First-principles data

Calculations on Sb substituting for Se (site 3 of 5) in Cd3Hg2Se5 [Cm] (1 in 15) with DFT-r2SCAN yield a lattice constant a of 14.51 Å, a lattice constant b of 4.354 Å, a lattice constant c of 10.70 Å, a mean distance from the doped site to its 4 nearest neighbours of 2.741 Å and a change in volume per atom of 1.141 %.